DFT results

DFT (PBEsol) run on TiAl in No. 123, randomly distributed Ti vacancies, c = 11.8/100 per lattice site, or 24% relative to Ti sites only (remark: the lattice partly rebuilt itself on relaxing; a cell changed shape, which a film might not allow; not fully relaxed) finished: typical d_NN(Ti–Ti) = 2.82 Å, typical d_NN(Ti→Al) = 2.67 Å, typical d_NN(Al–Al) = 2.73 Å
DFT (PBEsol) run on TiSi2 in Fddd, randomly placed Si atoms on Ti sites, 6.2 per 100 lattice sites, or 19% of the Ti sites (remark: many defects may have changed form on relaxing) finished: typical d_NN(Ti–Ti) = 3.15 Å, typical d_NN(Ti→Si) = 2.53 Å, typical d_NN(Si–Si) = 2.49 Å